Calculated properties

1. neutral OV defect in 3C-SiC strained by (0%, −2%, 0%): VASP (PBE, k-mesh) zero-phonon line 1.101 eV, Huang-Rhys factor S 1.47, radiative lifetime 64.4 ns, Stark dipole along z -1.12 D